Q: What does r²SCANh give for YSc24In7S48 (R3)?
A: The magnetic moment is 0.00 μB/atom.

Q: What does r2SCAN give for K2Pd3P2 (Cmcm)?
A: The magnetic moment is 0.00 μB/atom.

Q: What does HSE06 give for wurtzite-derived Mg2PN3?
A: The magnetic moment is 0.00 μB/atom.

Q: What does r2SCAN give for Tb2RuAl4Si2 (I4/mmm) (remark: 4f moments left out)?
A: The magnetic moment is 0.00 μB/atom.

Task: estimate the r2SCAN result for AuBe (P2_13).
Answer: magnetic moment 0.00 μB/atom

Task: estimate the r²SCANh result for Ca16SnGe15O48 (P-1).
Answer: magnetic moment 0.00 μB/atom

Task: estimate the PBE0 result for Zn7CrHf8F48 (C2/m) (remark: the magnetic order is undecided).
Answer: magnetic moment 0.06 μB/atom

Q: What does r2SCAN give for FeTiTaO6 (P4_2nm)?
A: The magnetic moment is 0.00 μB/atom.